Computed values

We ran DFT-r2SCAN on the (010) face of Ni$_5$Ge in Cmmm, #65 (15.5 Å thick layer) (remark: doubtful: it includes the strain energy of another functional's geometry) and found that its surface formation energy is 2.59 J/m^2.